{"formula": "monoclinic HfO2", "case": "strontium substitutional on hafnium neighboring a tantalum substitutional on hafnium (SrHf–TaHf), charge 0, spin 1/2, about C1 symmetry, nucleus: Hf with 7 O at 2.03 to 2.23 Å, 3.09 Å from the atom with the most spin", "xc": "DD-PBE0 on HSE06 geometries", "net spin within the atom's Voronoi cell [electrons]": -0.004}
{"formula": "3C-SiC", "sg": "F-43m", "case": "boron substitutional on carbon neighboring a nitrogen substitutional on carbon (BC–NC), 3C polytype, charge +1, spin 1/2, about Cs symmetry, nucleus: Si with 2 C at 1.87 Å, 1 B at 1.91 Å and 1 N at 1.92 Å, 1.91 Å from the atom with the most spin", "xc": "DD-PBE0 on HSE06 geometries", "net spin within the atom's Voronoi cell [electrons]": 0.002}